Relaxed structures from a DFT study of interstitial He at the Si core of the basal 90° Shockley partial in SiC (P63mc)

They can include metastable forms and reference structures, such as a clean host or a free molecule. Learned potentials proposed many of the starting structures, and made any amorphous part.

The defect in the dipole's cell (C448HeSi448, charge -2), relaxed in r2SCAN:
897
Lattice="19.5527 -20.1928 -1.5565 17.7566 20.1928 1.5522 0 0 12.3107" pbc="T T T"
Si 8.974 -2.384 -0.184
C 8.89 -5.503 -0.062
C 17.577 -17.968 -0.014
Si 19.369 -17.343 -0.006
C 19.457 -15.45 -0.01
Si 15.944 -14.8 -0.01
Si 21.246 -14.828 -0.011
C 15.976 -12.907 -0.011
C 21.291 -12.922 -0.011
Si 14.212 -12.278 -0.011
Si 19.519 -12.291 -0.011
Si 24.858 -12.313 -0.018
C 14.207 -10.403 -0.012
C 19.523 -10.397 -0.01
C 24.867 -10.4 -0.013
Si 12.432 -9.791 -0.013
Si 17.746 -9.768 -0.01
Si 23.085 -9.758 -0.011
Si 28.433 -9.766 -0.015
C 12.412 -7.917 -0.018
C 17.721 -7.874 -0.01
C 23.075 -7.847 -0.009
C 28.443 -7.839 -0.01
Si 8.884 -7.352 -0.034
Si 14.172 -7.284 -0.012
Si 19.491 -7.242 -0.008
Si 24.858 -7.203 -0.009
Si 30.235 -7.213 -0.018
C 14.131 -5.406 -0.008
C 19.438 -5.351 -0.007
C 24.832 -5.292 -0.004
C 30.265 -5.299 -0.023
Si 10.645 -4.886 -0.018
Si 5.408 -4.81 -0.021
Si 15.876 -4.748 -0.005
Si 21.204 -4.707 -0.007
Si 32.084 -4.694 -0.013
Si 26.629 -4.637 0.022
C 10.653 -3.056 -0.008
C 5.489 -2.925 -0.018
C 15.776 -2.858 0.002
C 21.09 -2.811 -0.009
C 32.17 -2.79 -0.018
Si 13.99 -2.253 0.004
Si 3.787 -2.234 0.011
Si 19.268 -2.197 -0.004
Si 24.636 -2.134 -0.007
Si 30.386 -2.114 -0.034
C 13.783 -0.366 0.028
C 19.054 -0.312 -0.001
C 36.009 -0.308 -0.006
C 26.586 -2.727 0.074
C 4.05 -0.346 0.072
Si 5.928 0.248 0.125
Si 11.987 0.23 0.072
Si 27.161 0.573 0.367
Si 9.401 0.208 1.202
C 8.071 -3.027 1.363
Si 25.046 0.62 1.402
C 8.962 2.096 1.414
C 20.229 -17.982 1.533
Si 22.034 -17.366 1.536
C 22.121 -15.467 1.53
C 16.808 -15.434 1.527
Si 23.922 -14.852 1.523
Si 18.587 -14.815 1.527
C 13.329 -12.884 1.528
C 18.63 -12.914 1.528
C 23.961 -12.939 1.522
Si 16.863 -12.286 1.527
Si 22.185 -12.298 1.527
C 11.551 -10.41 1.527
C 16.862 -10.4 1.528
C 22.193 -10.395 1.528
C 27.541 -10.412 1.523
Si 9.775 -9.807 1.524
Si 15.088 -9.779 1.528
Si 20.411 -9.764 1.529
Si 25.761 -9.758 1.526
C 9.765 -7.942 1.512
C 15.063 -7.894 1.526
C 20.392 -7.862 1.53
C 25.762 -7.836 1.53
Si 11.531 -7.325 1.526
Si 16.826 -7.258 1.529
Si 22.168 -7.228 1.53
Si 27.551 -7.196 1.535
C 6.257 -5.456 1.516
C 11.51 -5.464 1.53
C 16.774 -5.372 1.532
C 22.122 -5.331 1.532
C 27.562 -5.28 1.547
Si 8.029 -4.875 1.458
Si 13.244 -4.786 1.53
Si 18.529 -4.727 1.533
Si 23.899 -4.678 1.535
Si 29.394 -4.675 1.533
C 2.887 -2.872 1.542
C 13.169 -2.897 1.543
C 18.415 -2.834 1.536
C 23.785 -2.78 1.539
C 29.485 -2.781 1.533
Si 6.371 -2.355 1.527
Si 11.397 -2.309 1.527
Si 16.612 -2.216 1.542
Si 21.943 -2.172 1.535
Si 33.12 -2.176 1.527
C 21.689 -0.288 1.533
C 33.36 -0.287 1.5
Si 19.891 0.329 1.541
Si 35.159 0.336 1.522
Si 29.916 0.389 1.519
C 19.718 2.223 1.542
Si 5.175 2.796 1.542
Si 10.745 2.757 1.518
Si 16.147 2.821 1.546
Si 21.462 2.868 1.541
Si 31.857 2.888 1.541
C 5.249 4.697 1.537
C 10.687 4.66 1.531
C 16.066 4.712 1.543
C 21.393 4.754 1.545
C 31.923 4.777 1.543
Si 7.055 5.306 1.511
Si 12.466 5.314 1.539
Si 17.835 5.355 1.543
Si 28.429 5.459 1.547
C 7.084 7.228 1.527
C 12.447 7.225 1.542
C 17.798 7.251 1.544
C 23.118 7.289 1.547
C 28.428 7.324 1.543
Si 10.656 7.851 1.538
Si 16.012 7.869 1.544
Si 21.341 7.89 1.545
Si 26.654 7.917 1.548
C 10.659 9.769 1.542
C 16.007 9.763 1.544
C 21.328 9.767 1.543
C 26.645 9.778 1.539
Si 14.228 10.4 1.544
Si 19.557 10.397 1.544
Si 24.869 10.385 1.54
C 14.251 12.305 1.547
C 19.572 12.287 1.545
C 24.866 12.252 1.535
Si 16.039 12.928 1.546
Si 21.347 12.901 1.543
C 16.096 14.82 1.549
C 21.389 14.78 1.544
Si 17.891 15.449 1.55
Si 27.713 -2.143 1.604
He 25.91 -1.175 1.576
C 11.153 -0.422 1.593
C 1.34 -0.319 1.551
C 16.39 -0.331 1.559
Si 3.147 0.306 1.57
Si 14.568 0.285 1.584
C 3.351 2.193 1.552
C 14.376 2.178 1.551
C 30.079 2.284 1.555
C 24.886 2.441 1.551
Si 26.657 3.004 1.6
C 26.664 4.857 1.573
Si 23.144 5.412 1.551
C 18.004 17.343 1.555
Si 16.256 17.994 1.552
C 28.141 -0.258 1.724
C 6.742 -0.522 1.761
C 8.275 -0.526 2.474
Si 8.808 -2.354 2.906
Si 8.884 -7.339 3.046
C 8.879 -5.479 3.021
C 30.814 -0.255 3.01
C 24.393 -0.214 3.003
Si 32.56 0.359 3.049
Si 7.936 2.722 2.973
C 7.955 4.643 3.028
C 17.572 -17.968 3.066
Si 19.364 -17.344 3.067
C 19.454 -15.449 3.068
Si 15.953 -14.789 3.066
Si 21.244 -14.825 3.068
C 15.982 -12.9 3.068
C 21.29 -12.921 3.065
Si 14.214 -12.281 3.069
Si 19.518 -12.291 3.067
Si 24.859 -12.315 3.059
C 14.209 -10.406 3.067
C 19.523 -10.396 3.067
C 24.868 -10.401 3.065
Si 12.435 -9.796 3.065
Si 17.745 -9.769 3.067
Si 23.086 -9.759 3.067
Si 28.433 -9.765 3.065
C 12.419 -7.927 3.06
C 17.72 -7.875 3.068
C 23.075 -7.847 3.069
C 28.443 -7.838 3.075
Si 14.175 -7.284 3.064
Si 19.49 -7.243 3.069
Si 24.858 -7.204 3.07
Si 30.235 -7.214 3.076
C 14.134 -5.407 3.065
C 19.437 -5.352 3.071
C 24.833 -5.295 3.072
C 30.267 -5.3 3.086
Si 5.408 -4.816 3.066
Si 10.619 -4.83 3.05
Si 15.876 -4.747 3.071
Si 21.202 -4.708 3.071
Si 32.089 -4.702 3.076
Si 26.628 -4.636 3.083
C 5.494 -2.941 3.074
C 10.575 -2.937 3.057
C 15.773 -2.854 3.079
C 21.083 -2.815 3.072
C 32.188 -2.809 3.08
C 26.587 -2.722 3.091
Si 3.783 -2.245 3.081
Si 13.981 -2.247 3.086
Si 19.265 -2.198 3.075
Si 24.667 -2.128 3.072
Si 30.423 -2.118 3.074
C 3.969 -0.352 3.111
C 13.698 -0.366 3.141
C 19.043 -0.314 3.074
C 35.997 -0.305 3.075
Si 5.759 0.244 3.146
Si 0.501 0.324 3.095
Si 17.243 0.312 3.087
Si 22.547 0.366 3.056
C 6.064 2.132 3.068
C 11.657 2.119 3.087
C 17.064 2.205 3.083
C 22.344 2.254 3.084
C 32.707 2.252 3.075
C 27.517 2.372 3.141
Si 13.446 2.781 3.09
Si 18.819 2.844 3.08
Si 24.056 2.95 3.11
Si 34.487 2.869 3.077
Si 29.273 2.992 3.088
C 13.375 4.68 3.081
C 18.739 4.732 3.081
C 24.024 4.817 3.105
C 29.299 4.848 3.081
Si 9.756 5.276 3.066
Si 15.154 5.334 3.083
Si 20.498 5.376 3.083
Si 25.782 5.449 3.108
Si 31.074 5.432 3.082
C 9.763 7.206 3.076
C 15.123 7.237 3.083
C 20.463 7.265 3.083
C 25.77 7.316 3.092
Si 7.981 7.86 3.07
Si 13.334 7.858 3.083
Si 18.682 7.879 3.082
Si 23.994 7.907 3.087
Si 29.315 7.918 3.083
C 13.332 9.764 3.084
C 18.672 9.765 3.083
C 23.984 9.773 3.08
Si 11.553 10.415 3.082
Si 16.897 10.398 3.083
Si 22.211 10.393 3.082
C 11.569 12.337 3.085
C 16.918 12.296 3.085
C 22.217 12.271 3.081
Si 13.366 12.948 3.084
Si 18.699 12.919 3.085
Si 23.991 12.87 3.074
C 13.413 14.846 3.085
C 18.753 14.806 3.087
Si 20.537 15.429 3.085
Si 15.222 15.465 3.087
C 15.329 17.361 3.089
Si 18.909 17.982 3.095
Si 11.818 0.22 3.188
Si 27.87 0.554 3.437
Si 8.333 0.217 4.297
C 8.056 -3.006 4.497
Si 29.964 0.534 4.469
C 8.791 2.082 4.504
C 20.227 -17.979 4.607
Si 22.036 -17.358 4.612
C 22.121 -15.463 4.604
C 16.806 -15.437 4.606
Si 23.919 -14.854 4.598
Si 18.589 -14.812 4.608
C 13.326 -12.892 4.608
C 18.63 -12.914 4.607
C 23.961 -12.94 4.598
Si 16.863 -12.285 4.607
Si 22.184 -12.299 4.603
C 11.552 -10.412 4.604
C 16.862 -10.398 4.607
C 22.193 -10.395 4.605
C 27.54 -10.412 4.601
Si 9.776 -9.808 4.599
Si 15.088 -9.777 4.605
Si 20.411 -9.764 4.606
Si 25.761 -9.757 4.604
C 9.766 -7.945 4.585
C 15.063 -7.892 4.605
C 20.392 -7.861 4.608
C 25.761 -7.834 4.609
Si 11.53 -7.322 4.59
Si 16.825 -7.258 4.607
Si 22.17 -7.225 4.608
Si 27.546 -7.187 4.615
C 6.257 -5.462 4.598
C 11.508 -5.458 4.583
C 16.773 -5.372 4.61
C 22.125 -5.327 4.61
C 27.539 -5.259 4.63
Si 8.021 -4.865 4.557
Si 13.249 -4.798 4.604
Si 18.528 -4.726 4.611
Si 23.904 -4.676 4.61
Si 29.341 -4.614 4.61
C 2.889 -2.867 4.622
C 13.183 -2.919 4.614
C 18.414 -2.834 4.614
C 23.802 -2.77 4.612
C 29.343 -2.64 4.606
Si 11.416 -2.363 4.627
Si 6.374 -2.295 4.609
Si 16.613 -2.216 4.618
Si 21.945 -2.171 4.607
Si 33.13 -2.176 4.61
C 1.357 -0.319 4.642
C 16.403 -0.331 4.625
C 21.686 -0.291 4.585
C 33.357 -0.286 4.605
Si 14.593 0.287 4.641
Si 19.886 0.328 4.605
Si 35.157 0.338 4.618
Si 25.108 0.393 4.601
C 3.364 2.188 4.635
C 14.391 2.18 4.624
C 19.712 2.222 4.619
C 24.95 2.293 4.633
C 30.136 2.385 4.617
Si 10.675 2.684 4.598
Si 5.196 2.783 4.632
Si 16.155 2.824 4.622
Si 21.454 2.869 4.62
Si 31.891 2.932 4.617
C 10.654 4.619 4.611
C 5.256 4.688 4.616
C 16.07 4.714 4.62
C 21.389 4.755 4.623
C 26.662 4.834 4.647
C 31.941 4.805 4.618
Si 7.062 5.292 4.588
Si 12.449 5.294 4.618
Si 17.837 5.357 4.62
Si 23.136 5.424 4.631
Si 28.428 5.445 4.631
C 7.086 7.221 4.606
C 12.439 7.213 4.619
C 17.8 7.252 4.622
C 23.113 7.297 4.627
C 28.428 7.315 4.623
Si 10.654 7.851 4.616
Si 16.013 7.869 4.621
Si 21.338 7.893 4.623
Si 26.654 7.915 4.627
C 10.659 9.769 4.62
C 16.007 9.764 4.622
C 21.327 9.769 4.621
C 26.645 9.776 4.617
Si 14.229 10.402 4.621
Si 19.556 10.398 4.622
Si 24.87 10.386 4.618
C 14.251 12.308 4.623
C 19.571 12.286 4.623
C 24.868 12.256 4.613
Si 16.039 12.93 4.624
Si 21.346 12.899 4.621
C 16.096 14.822 4.626
C 21.388 14.778 4.622
Si 17.891 15.451 4.627
C 18.003 17.347 4.633
Si 16.252 17.995 4.63
Si 27.383 -2.075 4.674
C 6.589 -0.402 4.689
Si 3.174 0.301 4.666
Si 26.665 2.971 4.672
C 11.024 -0.535 4.837
C 26.884 -0.238 4.795
C 9.481 -0.554 5.513
Si 8.974 -2.384 5.971
C 17.576 -17.968 6.141
Si 19.369 -17.343 6.149
C 19.457 -15.45 6.145
Si 15.944 -14.799 6.145
Si 21.246 -14.828 6.144
C 15.976 -12.906 6.145
C 21.291 -12.922 6.144
Si 14.212 -12.279 6.144
Si 19.519 -12.291 6.145
Si 24.858 -12.313 6.137
C 14.207 -10.403 6.143
C 19.523 -10.397 6.145
C 24.867 -10.4 6.142
Si 12.432 -9.792 6.142
Si 17.746 -9.768 6.145
Si 23.085 -9.758 6.144
Si 28.433 -9.766 6.141
C 12.412 -7.917 6.137
C 17.72 -7.874 6.146
C 23.076 -7.846 6.147
C 28.443 -7.838 6.148
Si 8.884 -7.352 6.121
Si 14.172 -7.284 6.144
Si 19.49 -7.242 6.147
Si 24.858 -7.202 6.147
Si 30.234 -7.21 6.14
C 8.89 -5.503 6.093
C 14.131 -5.406 6.147
C 19.437 -5.352 6.149
C 30.263 -5.295 6.136
Si 10.645 -4.886 6.137
Si 5.408 -4.81 6.135
Si 15.876 -4.748 6.15
Si 21.202 -4.707 6.148
Si 32.082 -4.693 6.144
C 10.653 -3.055 6.147
C 5.489 -2.925 6.138
C 21.085 -2.812 6.148
C 32.165 -2.788 6.14
Si 30.377 -2.111 6.127
C 24.228 -0.259 6.107
C 36.009 -0.308 6.149
C 30.638 -0.22 6.077
Si 22.484 0.352 6.133
Si 32.496 0.37 6.125
C 11.682 2.122 6.143
Si 7.944 2.72 6.092
C 7.957 4.644 6.127
Si 9.757 5.282 6.146
Si 7.981 7.859 6.148
C 24.831 -5.289 6.154
Si 26.621 -4.624 6.187
C 15.776 -2.857 6.157
C 26.566 -2.69 6.248
Si 13.99 -2.253 6.159
Si 3.787 -2.234 6.167
Si 19.265 -2.197 6.152
Si 24.645 -2.114 6.173
C 13.783 -0.366 6.184
C 4.05 -0.346 6.227
C 19.052 -0.312 6.155
Si 11.987 0.23 6.228
Si 0.494 0.325 6.167
Si 17.238 0.31 6.168
C 6.096 2.14 6.184
C 17.061 2.204 6.164
C 22.339 2.249 6.153
C 32.695 2.253 6.154
C 27.511 2.352 6.224
Si 13.459 2.794 6.154
Si 18.818 2.841 6.161
Si 24.06 2.937 6.156
Si 29.269 2.944 6.173
Si 34.479 2.862 6.157
C 13.381 4.688 6.156
C 18.737 4.73 6.161
C 24.025 4.807 6.16
C 29.293 4.818 6.168
Si 15.157 5.337 6.157
Si 20.497 5.374 6.162
Si 25.783 5.442 6.18
Si 31.066 5.418 6.159
C 9.763 7.209 6.153
C 15.125 7.239 6.159
C 20.462 7.264 6.162
C 25.77 7.311 6.167
Si 13.334 7.857 6.157
Si 18.682 7.878 6.161
Si 23.995 7.906 6.164
Si 29.315 7.917 6.16
C 13.334 9.762 6.159
C 18.672 9.765 6.161
C 23.984 9.772 6.158
Si 11.555 10.41 6.16
Si 16.897 10.398 6.161
Si 22.211 10.392 6.159
C 11.575 12.326 6.164
C 16.918 12.296 6.162
C 22.217 12.271 6.158
Si 13.369 12.945 6.165
Si 18.699 12.919 6.162
Si 23.991 12.867 6.153
C 13.419 14.843 6.168
C 18.753 14.807 6.164
Si 20.538 15.431 6.164
Si 15.225 15.464 6.167
C 15.335 17.36 6.17
Si 18.911 17.982 6.176
Si 5.928 0.248 6.28
Si 27.166 0.533 6.523
Si 9.401 0.208 7.358
C 8.071 -3.027 7.519
Si 8.029 -4.875 7.613
Si 25.076 0.535 7.561
C 8.962 2.096 7.569
C 20.229 -17.982 7.688
Si 22.034 -17.366 7.691
C 22.121 -15.467 7.685
C 16.808 -15.434 7.682
Si 23.922 -14.852 7.679
Si 18.588 -14.815 7.683
C 13.329 -12.884 7.684
C 18.63 -12.914 7.683
C 23.961 -12.939 7.678
Si 16.864 -12.285 7.682
Si 22.185 -12.298 7.682
C 11.551 -10.411 7.682
C 16.862 -10.4 7.683
C 22.193 -10.394 7.683
C 27.54 -10.413 7.679
Si 9.775 -9.807 7.679
Si 15.088 -9.779 7.683
Si 20.411 -9.764 7.684
Si 25.761 -9.758 7.681
C 9.765 -7.942 7.667
C 15.063 -7.895 7.681
C 20.391 -7.862 7.685
C 25.762 -7.835 7.685
Si 11.531 -7.325 7.681
Si 16.825 -7.258 7.685
Si 22.168 -7.228 7.685
Si 27.55 -7.193 7.69
C 6.257 -5.456 7.671
C 11.51 -5.464 7.685
C 16.773 -5.372 7.688
C 22.12 -5.331 7.687
C 27.558 -5.273 7.702
Si 13.244 -4.786 7.686
Si 18.528 -4.727 7.688
Si 23.895 -4.677 7.69
Si 29.385 -4.661 7.688
C 2.887 -2.872 7.697
C 13.169 -2.897 7.698
C 18.413 -2.834 7.691
C 23.778 -2.782 7.693
C 29.455 -2.764 7.688
Si 6.371 -2.355 7.683
Si 11.397 -2.309 7.683
Si 16.611 -2.216 7.698
Si 21.939 -2.174 7.69
Si 33.118 -2.176 7.682
C 11.153 -0.422 7.748
C 1.34 -0.319 7.706
C 16.39 -0.331 7.715
C 21.688 -0.292 7.688
C 33.36 -0.286 7.655
Si 3.147 0.306 7.726
Si 14.567 0.285 7.74
Si 19.89 0.328 7.697
Si 35.159 0.336 7.677
Si 29.926 0.393 7.679
C 3.351 2.193 7.707
C 14.376 2.178 7.706
C 19.719 2.222 7.698
C 30.08 2.286 7.711
C 24.906 2.388 7.707
Si 5.175 2.796 7.698
Si 10.745 2.757 7.673
Si 16.147 2.821 7.702
Si 21.463 2.866 7.696
Si 31.858 2.89 7.696
C 5.249 4.697 7.693
C 10.687 4.66 7.686
C 16.065 4.712 7.699
C 21.393 4.752 7.701
C 26.664 4.847 7.728
C 31.923 4.778 7.698
Si 7.055 5.306 7.667
Si 12.466 5.314 7.695
Si 17.834 5.355 7.699
Si 23.145 5.406 7.707
Si 28.428 5.455 7.702
C 7.084 7.228 7.683
C 12.446 7.225 7.697
C 17.798 7.251 7.699
C 23.118 7.286 7.703
C 28.428 7.321 7.698
Si 10.656 7.851 7.694
Si 16.012 7.869 7.699
Si 21.341 7.889 7.7
Si 26.654 7.915 7.703
C 10.659 9.769 7.698
C 16.007 9.763 7.7
C 21.329 9.767 7.698
C 26.645 9.777 7.694
Si 14.228 10.4 7.7
Si 19.557 10.397 7.699
Si 24.869 10.385 7.696
C 14.252 12.305 7.702
C 19.572 12.287 7.7
C 24.867 12.252 7.691
Si 16.039 12.928 7.702
Si 21.347 12.9 7.698
C 16.096 14.82 7.705
C 21.389 14.78 7.699
Si 17.891 15.449 7.705
C 18.004 17.343 7.711
Si 16.256 17.994 7.708
Si 27.662 -2.096 7.762
Si 26.661 2.989 7.756
C 6.742 -0.522 7.916
C 28.153 -0.242 7.891
C 8.275 -0.526 8.629
Si 8.808 -2.354 9.062
Si 7.936 2.722 9.128
C 17.573 -17.967 9.221
Si 19.364 -17.344 9.222
C 19.454 -15.449 9.223
Si 15.954 -14.788 9.222
Si 21.244 -14.825 9.224
C 15.982 -12.9 9.223
C 21.29 -12.921 9.22
Si 14.215 -12.28 9.224
Si 19.518 -12.291 9.222
Si 24.859 -12.315 9.214
C 14.209 -10.405 9.222
C 19.522 -10.396 9.223
C 24.868 -10.401 9.22
Si 12.435 -9.796 9.22
Si 17.745 -9.769 9.223
Si 23.086 -9.759 9.222
Si 28.433 -9.765 9.219
C 12.419 -7.927 9.215
C 17.72 -7.875 9.224
C 23.076 -7.847 9.224
C 28.443 -7.839 9.227
Si 8.883 -7.339 9.201
Si 14.174 -7.285 9.219
Si 19.489 -7.244 9.224
Si 24.859 -7.203 9.225
Si 30.235 -7.211 9.23
C 8.879 -5.479 9.176
C 14.134 -5.407 9.22
C 19.436 -5.353 9.227
C 24.833 -5.293 9.224
C 30.265 -5.295 9.238
Si 5.408 -4.816 9.221
Si 10.619 -4.83 9.205
Si 15.876 -4.747 9.227
Si 21.2 -4.709 9.226
Si 32.088 -4.701 9.229
Si 26.625 -4.626 9.231
C 5.495 -2.941 9.229
C 10.575 -2.937 9.212
C 15.773 -2.854 9.235
C 21.08 -2.816 9.227
C 32.184 -2.807 9.233
C 26.575 -2.691 9.234
Si 3.783 -2.245 9.237
Si 13.981 -2.247 9.242
Si 19.264 -2.199 9.23
Si 24.686 -2.12 9.199
Si 30.415 -2.115 9.224
C 19.044 -0.314 9.23
C 30.818 -0.253 9.169
C 35.997 -0.305 9.23
C 24.407 -0.236 9.159
Si 0.501 0.324 9.25
Si 17.243 0.311 9.243
Si 22.552 0.36 9.206
Si 32.562 0.36 9.205
C 6.064 2.132 9.224
C 11.657 2.119 9.242
C 17.064 2.205 9.238
C 22.349 2.249 9.237
C 32.709 2.253 9.23
Si 13.446 2.781 9.246
Si 18.819 2.844 9.235
Si 34.488 2.869 9.232
Si 29.276 2.994 9.246
C 7.955 4.642 9.183
C 13.375 4.68 9.237
C 18.738 4.732 9.237
C 29.301 4.849 9.237
Si 9.756 5.276 9.221
Si 15.154 5.334 9.238
Si 20.497 5.375 9.238
Si 31.075 5.433 9.237
C 9.762 7.206 9.231
C 15.123 7.237 9.238
C 20.462 7.264 9.238
C 25.77 7.313 9.246
Si 7.98 7.859 9.226
Si 13.333 7.858 9.238
Si 18.682 7.879 9.238
Si 23.995 7.907 9.24
Si 29.315 7.917 9.237
C 13.332 9.764 9.239
C 18.672 9.765 9.238
C 23.984 9.773 9.235
Si 11.553 10.415 9.237
Si 16.898 10.398 9.238
Si 22.211 10.392 9.237
C 11.57 12.338 9.24
C 16.919 12.295 9.24
C 22.217 12.271 9.236
Si 13.366 12.948 9.239
Si 18.699 12.919 9.24
Si 23.991 12.87 9.229
C 13.413 14.847 9.241
C 18.753 14.806 9.242
Si 20.538 15.429 9.24
Si 15.222 15.465 9.243
C 15.328 17.361 9.244
C 3.969 -0.352 9.267
C 13.698 -0.366 9.296
Si 5.759 0.244 9.302
Si 11.818 0.22 9.343
C 27.522 2.375 9.303
Si 24.067 2.932 9.257
C 24.028 4.804 9.255
Si 25.782 5.446 9.26
Si 18.909 17.982 9.25
Si 27.874 0.561 9.599
Si 8.333 0.217 10.452
Si 29.967 0.535 10.626
C 9.766 -7.944 10.74
Si 11.53 -7.322 10.745
C 11.508 -5.458 10.738
Si 8.021 -4.866 10.712
C 8.056 -3.006 10.652
C 23.805 -2.772 10.747
C 21.692 -0.292 10.738
C 8.791 2.082 10.659
Si 7.062 5.292 10.743
C 20.227 -17.979 10.763
Si 22.036 -17.358 10.768
C 22.121 -15.463 10.76
C 16.807 -15.437 10.762
Si 23.919 -14.854 10.753
Si 18.589 -14.812 10.763
C 13.327 -12.89 10.763
C 18.63 -12.914 10.762
C 23.961 -12.94 10.754
Si 16.863 -12.285 10.763
Si 22.184 -12.299 10.759
C 11.552 -10.41 10.759
C 16.862 -10.398 10.762
C 22.193 -10.395 10.761
C 27.54 -10.412 10.755
Si 9.776 -9.808 10.754
Si 15.088 -9.776 10.761
Si 20.411 -9.764 10.762
Si 25.761 -9.757 10.759
C 15.063 -7.892 10.76
C 20.392 -7.861 10.763
C 25.761 -7.834 10.763
Si 16.825 -7.258 10.762
Si 22.17 -7.225 10.763
Si 27.546 -7.188 10.765
C 6.257 -5.462 10.753
C 16.773 -5.372 10.765
C 22.125 -5.327 10.764
C 27.541 -5.261 10.774
Si 13.249 -4.798 10.76
Si 18.528 -4.726 10.766
Si 23.905 -4.677 10.761
Si 29.342 -4.614 10.763
C 2.889 -2.867 10.777
C 13.183 -2.918 10.77
C 18.414 -2.834 10.77
C 29.344 -2.639 10.759
Si 11.416 -2.363 10.782
Si 6.374 -2.295 10.765
Si 16.613 -2.217 10.774
Si 21.948 -2.173 10.758
Si 33.13 -2.176 10.762
Si 27.386 -2.071 10.83
C 6.589 -0.402 10.844
C 1.356 -0.319 10.797
C 16.403 -0.331 10.78
C 33.358 -0.286 10.761
Si 3.174 0.301 10.821
Si 14.593 0.287 10.796
Si 19.889 0.328 10.759
Si 35.158 0.338 10.774
Si 25.116 0.388 10.759
C 3.364 2.188 10.791
C 14.392 2.18 10.779
C 19.714 2.221 10.772
C 24.953 2.291 10.791
C 30.139 2.387 10.774
Si 10.675 2.684 10.753
Si 5.196 2.783 10.787
Si 16.155 2.824 10.777
Si 21.456 2.867 10.772
Si 31.893 2.933 10.773
Si 26.667 2.979 10.827
C 10.654 4.619 10.767
C 5.256 4.688 10.772
C 16.07 4.714 10.776
C 21.39 4.754 10.776
C 26.662 4.839 10.803
C 31.942 4.806 10.774
Si 12.449 5.294 10.773
Si 17.837 5.356 10.776
Si 23.136 5.424 10.779
Si 28.429 5.448 10.786
C 7.086 7.22 10.761
C 12.438 7.213 10.774
C 17.8 7.252 10.777
C 23.113 7.297 10.778
C 28.428 7.317 10.778
Si 10.654 7.851 10.771
Si 16.013 7.869 10.776
Si 21.338 7.893 10.777
Si 26.654 7.916 10.781
C 10.659 9.769 10.774
C 16.007 9.764 10.777
C 21.327 9.769 10.776
C 26.645 9.776 10.771
Si 14.229 10.402 10.777
Si 19.556 10.398 10.777
Si 24.87 10.387 10.773
C 14.252 12.308 10.778
C 19.571 12.286 10.778
C 24.868 12.256 10.768
Si 16.04 12.929 10.779
Si 21.346 12.899 10.776
C 16.096 14.822 10.781
C 21.388 14.778 10.777
Si 17.891 15.451 10.782
C 18.003 17.347 10.788
Si 16.252 17.995 10.784
C 11.023 -0.535 10.992
C 26.888 -0.232 10.959
C 9.481 -0.554 11.668
C 30.64 -0.222 12.233
Si 7.944 2.72 12.248
C 24.237 -0.26 12.268
Si 0.495 0.325 12.322
Si 17.239 0.31 12.322
Si 22.49 0.351 12.287
Si 32.498 0.37 12.281
C 6.096 2.14 12.34
C 11.682 2.122 12.298
C 17.062 2.204 12.319
C 22.338 2.251 12.307
C 32.696 2.252 12.31
Si 13.459 2.794 12.309
Si 18.819 2.841 12.315
Si 34.48 2.862 12.312
Si 24.051 2.956 12.301
Si 29.274 2.954 12.328
C 7.957 4.644 12.282
C 13.381 4.688 12.312
C 18.738 4.73 12.315
C 24.022 4.82 12.309
C 29.296 4.825 12.323
Si 9.757 5.282 12.301
Si 15.157 5.337 12.313
Si 20.498 5.374 12.316
Si 25.782 5.449 12.334
Si 31.068 5.422 12.315
C 9.763 7.209 12.308
C 15.125 7.239 12.314
C 20.463 7.264 12.316
C 25.77 7.315 12.322
Si 7.981 7.86 12.303
Si 13.334 7.857 12.312
Si 18.682 7.878 12.316
Si 23.994 7.907 12.318
Si 29.316 7.919 12.315
C 13.334 9.762 12.314
C 18.672 9.765 12.316
C 23.984 9.773 12.313
Si 11.555 10.41 12.314
Si 16.897 10.398 12.316
Si 22.211 10.392 12.314
C 11.575 12.326 12.317
C 16.918 12.296 12.318
C 22.217 12.271 12.314
Si 13.369 12.945 12.319
Si 18.699 12.919 12.317
Si 23.991 12.868 12.309
C 13.419 14.843 12.322
C 18.753 14.807 12.32
Si 20.538 15.431 12.319
Si 15.225 15.464 12.321
C 15.336 17.36 12.324
Si 18.911 17.982 12.331
C 27.517 2.376 12.379
